DFT results

formula  symmetry  functional  result
Ni<sub>2</sub>Ir  Cmcm  r2SCAN, at 300 K with vibrations  V(300 K) from r2SCAN with phonon contributions 12.03 Å3/atom
CaGaN  P4/nmm  Meep, on r2SCAN+rVV10  extinction ratio of the wire-grid polariser at a wavelength of 365 nm 14.3 dB; wire grid polarizer transmission (365 nm) 69 %
K<sub>2</sub>CuP  Cmcm  r2SCAN meta-GGA  heat of formation -0.44 eV atom⁻¹
Zn<sub>2</sub>CoTeO<sub>6</sub>  C2/c  r2SCAN+U  crystallographic density D<sub>x</sub> 6.08 g/cm^3; energy above the lowest-energy combination of other phases 15 meV/atom